At the PBE level, an atomically thin sheet of AlGaIn2Se6 shows an ionization potential of 5.4 eV. At the PBEsol level, ordered In0.5Al1.5O3 [R32] (+2% biaxial strain in the (0001) plane, other dimensions held) shows an average nearest-neighbour interatomic distance of 1.924 Å, a shortest In–neighbor distance in the first coordination shell of 2.106 Å and a longest In bond length in the first coordination shell of 2.266 Å. At the PBE level, ordered Sn0.5Ge1.5Pb [I-4m2] shows a lowest optical-branch frequency at the BZ center (negative for an imaginary mode) of 31.14 1/cm. At the PBE level, BiTiBaNaO6 [F-43m] (remark: doubtful) shows a calculated direct gap Eg,dir of 0.540 eV.